formula; space group; case; functional; energy relative to the unstrained cell [meV/atom]; shear stress [GPa]
Zn4CdSeTe4; Cm; +2.4% shear strain between [0001] and [1-100]; SevenNet-l3i5 (machine-learned potential); 0.821; 0.369